First-principles data

r²SCAN+rVV10 gives rhombohedral Al2Mg3Se6 (space group R3) a lattice thermal conductivity along the most conductive direction at 300 K (BTE, r2SCAN) of 4.66 W/m-K. r²SCAN gives enargite-type Cu3PS4 a lattice thermal conductivity along the most conductive direction at 300 K (BTE, r2SCAN) of 5.73 W/m-K.